DFT results

- AlMg₂AgO₄ (I4̄2m, #121): DFT (PBEsol) (remark: without LO-TO splitting) top optical phonon 721 cm-1
- InAgCa₂ (P4/mmm, #123): PET-MAD-S 1.6 (machine-learned potential) bulk modulus 40 GPa